DFT results

- AsN (#198): DFT-r2SCAN mass per unit volume 5.34 g cm⁻³, cohesion energy 3.50 eV atom⁻¹
- RuVO5 (#15): r2SCAN+rVV10 mass per unit volume 4.00 g cm⁻³, signed distance to the hull of all other phases (positive above) 57 meV/atom, cohesion energy 5.43 eV atom⁻¹
- LuMoGe (#38): DFT-r2SCAN mass per unit volume 10.08 g cm⁻³, signed distance to the hull of all other phases (positive above) 200 meV/atom, cohesion energy 5.01 eV atom⁻¹, DOS at the Fermi level 0.40 per eV per atom
- ScAlTe3 (#62), spin polarization neglected: r2SCAN+rVV10 mass per unit volume 4.72 g cm⁻³, cohesion energy 4.10 eV atom⁻¹
- MnOs2O6 (#162): r2SCAN+U mass per unit volume 8.70 g cm⁻³, signed distance to the hull of all other phases (positive above) 72 meV/atom
- CuGePSe (R3m): DFT-r2SCAN mass per unit volume 5.02 g cm⁻³, signed distance to the hull of all other phases (positive above) 23 meV/atom, cohesion energy 3.62 eV atom⁻¹, DOS at the Fermi level 0.12 per eV per atom
- NbFeGe (#62): DFT-r2SCAN mass per unit volume 8.31 g cm⁻³, signed distance to the hull of all other phases (positive above) 10 meV/atom, cohesion energy 5.35 eV atom⁻¹, DOS at the Fermi level 0.47 per eV per atom
- NiPd2O5 (#2): r2SCAN+U mass per unit volume 6.68 g cm⁻³, signed distance to the hull of all other phases (positive above) 16 meV/atom
- VN2O7 (#14): r2SCAN+U+rVV10 mass per unit volume 2.41 g cm⁻³, signed distance to the hull of all other phases (positive above) 34 meV/atom
- Pd2SeS (#10): r2SCAN+rVV10 mass per unit volume 7.27 g cm⁻³, signed distance to the hull of all other phases (positive above) 4 meV/atom, cohesion energy 4.09 eV atom⁻¹
- BiSb2S5 (#12): r2SCAN+rVV10 mass per unit volume 4.90 g cm⁻³, signed distance to the hull of all other phases (positive above) 57 meV/atom, cohesion energy 3.22 eV atom⁻¹
- CuTiS2 (#6): r2SCAN+rVV10 mass per unit volume 4.40 g cm⁻³, signed distance to the hull of all other phases (positive above) 117 meV/atom, cohesion energy 4.89 eV atom⁻¹, DOS at the Fermi level 0.20 per eV per atom
- CaGe2Bi2 (#57): DFT-r2SCAN mass per unit volume 7.15 g cm⁻³, signed distance to the hull of all other phases (positive above) 131 meV/atom, cohesion energy 3.13 eV atom⁻¹, DOS at the Fermi level 0.20 per eV per atom
- FrRbKAs (#216): DFT-r2SCAN mass per unit volume 4.53 g cm⁻³, signed distance to the hull of all other phases (positive above) 33 meV/atom
- Zr4C3 (#166): DFT-r2SCAN mass per unit volume 6.31 g cm⁻³, signed distance to the hull of all other phases (positive above) 98 meV/atom, cohesion energy 7.35 eV atom⁻¹, DOS at the Fermi level 0.34 per eV per atom
- TiSO4 (#111): r2SCAN+U+rVV10 mass per unit volume 2.68 g cm⁻³, signed distance to the hull of all other phases (positive above) 113 meV/atom